We ran r²SCAN on orthorhombic ordered Hf0.25Zr0.5Ti0.25N in Pmm2 and found that its formation energy per atom is -1.96 eV atom⁻¹.